DFT results

orthorhombic ordered Sn₀.₅Si₀.₂₅Ge₀.₂₅O₂ (Immm, no. 71), +2% biaxial strain in the (001) plane by MACE-MPA-0 (machine-learned potential) → E_strained − E_unstrained 15.13 meV per atom, mean biaxial stress (tension positive) 10.88 GPa
rhombohedral PdNi (R3̄m, no. 166), -1% uniaxial strain along [11-20] by MEAM (force field) → E_strained − E_unstrained 0.774 meV per atom, σ_uniaxial (tensile > 0) -1.928 GPa
rhombohedral In₇PAs₆ (R3, no. 146), +1.5% biaxial strain in the (11-20) plane by GFN1-xTB (tight binding) → E_strained − E_unstrained 2.677 meV per atom, mean biaxial stress (tension positive) 1.078 GPa
monoclinic ordered WGe₀.₈Si₁.₂ (Cm, no. 8), +1% biaxial strain in the (001) plane by MACE-MPA-0 (machine-learned potential) → E_strained − E_unstrained 4.480 meV per atom, mean biaxial stress (tension positive) 4.947 GPa
rhombohedral Co₃Pd (R3̄m, no. 166), -3% biaxial strain in the (0001) plane, other dimensions held by EAM (force field) → E_strained − E_unstrained 31.36 meV per atom, mean biaxial stress (tension positive) -14.86 GPa
tetragonal ordered Zr₀.₅Ti₀.₅O₂ (I4̄m2, no. 119), +2% biaxial strain in the (001) plane, other dimensions held by GGA-PBE → E_strained − E_unstrained 12.46 meV per atom, mean biaxial stress (tension positive) 7.605 GPa
Fe3Co2Ni (Cmmm), +3% uniaxial strain along [100], other dimensions held by GGA-PBEsol (remark: doubtful) → E_strained − E_unstrained 8.888 meV per atom
alpha-cristobalite GeO₂, +2% biaxial strain in the (001) plane, other dimensions held by GGA-PBE → E_strained − E_unstrained 1.383 meV per atom, mean biaxial stress (tension positive) 0.935 GPa
ZrMoSi4 (P2), -0.8% uniaxial strain along [001] by SevenNet-l3i5 (machine-learned potential) → E_strained − E_unstrained 0.443 meV per atom, σ_uniaxial (tensile > 0) -1.206 GPa
AgAl (P-6m2), -1.6% biaxial strain in the (0001) plane by DFT-LDA (remark: doubtful) → E_strained − E_unstrained 4.678 meV per atom
orthorhombic TiWAl₄ (Amm2, no. 38), +2% uniaxial strain along [001], other dimensions held by EAM (force field) → E_strained − E_unstrained 1.978 meV per atom, σ_uniaxial (tensile > 0) 1.753 GPa
orthorhombic Ti₄VCN₄ (Immm, no. 71), -1.5% biaxial strain in the (001) plane by PET-OMAD-S (machine-learned potential) → E_strained − E_unstrained 7.311 meV per atom, mean biaxial stress (tension positive) -8.530 GPa